DFT results

Crystal; Symmetry; Case; Functional; Result
Cd3MgSn2O8; Pm; +2% biaxial strain in the (100) plane; DFT-PBEsol; "maximum first-shell bond length around cadmium 2.622 angstrom; ε_⊥ (normal to the (100) plane) -1.577 %"
CdSn3O4; Pmm2; -; r²SCAN+D3(BJ); maximum first-shell bond length around cadmium 2.339 angstrom
Cd2Mg2S3Te; Pmmm; at 4 GPa; DFT-r2SCAN; "maximum first-shell bond length around cadmium 2.849 angstrom; volumetric change -4.859 %"
Cd3Ga2SnO8; Cm; (001)-plane biaxial strain: +2.4%; DFT (LDA); "maximum first-shell bond length around cadmium 2.853 angstrom; ε_⊥ (normal to the (001) plane) -2.984 %"
RbYCdN2; P222; (100)-plane biaxial strain: -2.4%; DFT-PBEsol; "maximum first-shell bond length around cadmium 2.358 angstrom; ε_⊥ (normal to the (100) plane) 0.375 %"
CdSn5Se6; Cmm2; +0.5% uniaxial strain parallel to [010]; rVV10; "maximum first-shell bond length around cadmium 2.734 angstrom; avg. transverse strain ε_T -0.197 %"
ordered Mg0.25Cd0.75Se; Amm2; -; DFT-PBE; maximum first-shell bond length around cadmium 2.691 angstrom
ordered Cd0.5Zn0.5Cl2; C2/m; (100)-plane biaxial strain: +1.2%; PBE+D3(BJ); "maximum first-shell bond length around cadmium 2.651 angstrom; ε_⊥ (normal to the (100) plane) -0.990 %"
ZnCdSn2O6; Cm; -2.25% uniaxial strain parallel to [001]; DFT-PBE; maximum first-shell bond length around cadmium 2.361 angstrom
ordered Cd0.5Hg0.5S; Pmm2; -; DFT-PBE; maximum first-shell bond length around cadmium 2.573 angstrom
CdPTe3; C2/m; (001)-plane biaxial strain: -3%; PBE+D3(BJ); "maximum first-shell bond length around cadmium 2.976 angstrom; ε_⊥ (normal to the (001) plane) 1.639 %"
CdHgCl2Br2; P21/m; +1.6% uniaxial strain along [010]; PBE+D3(BJ); "maximum first-shell bond length around cadmium 2.807 angstrom; avg. transverse strain ε_T -0.506 %"